DFT results

low-density a-InGaZnO₄ (ρ = 4.75 g/cm³), O atom (neighbours Ga at 1.86 Å (which has 4 O), Zn at 1.95 Å (4 O), In at 2.09 Å (3 O); 3.37 Å from the defect) at an O vacancy holding one H (charge 0; as H on metal; the missing O was bonded to 2 In and 1 Ga; nearest metals Ga at 1.6 Å, In at 2.3 Å, In at 3.2 Å, Ga at 3.3 Å and In at 3.6 Å) by HSE06 on r2SCAN geometries (remark: not checked against measurements; a learned potential made the glass; this form is never the stable one in HSE06) => isotropic ¹⁷O hyperfine constant a_iso -111 MHz, smallest-magnitude principal value of the ¹⁷O hyperfine tensor -98.0 MHz, ¹⁷O hyperfine tensor eigenvalue of second-largest magnitude -99.0 MHz, ¹⁷O HFC tensor principal value of greatest magnitude -137 MHz